DFT results

| formula | space group | observed | theory | remark | result |
|---|---|---|---|---|---|
| copper sulfate (CuSO4) | I-4, tetragonal | CuSO4 (Pnma): ordered moment 0.83 μB (for Cu, 4.2 K) | rMS-RPBEl | doubtful: it relaxed to a cell whose proportions differ from the given one's by over 8% | maximum atom-resolved spin moment 0.701 μ_B |
| lutetium palladium antimonide (LuPd2Sb) | Fm-3m, cubic | - | DFT (PBEsol) | doubtful: the cell is unstable against strain in DFT | stiffness matrix element C11 114.8 GPa; stiffness matrix element C12 134.9 GPa; stiffness matrix element C44 51.31 GPa |